r2SCAN gives P<sub>S</sub> (site 1 of 2) in Pb<sub>7</sub>S<sub>3</sub>Se<sub>4</sub> (space group C2/m, #12) (on 1 of 9 sublattice sites) (remark: doubtful) a substitution energy of 2.04 eV.